First-principles data

## NbCrAlC in P63mc
PET-OMat-S (machine-learned potential) results
formation energy: -0.31 eV per atom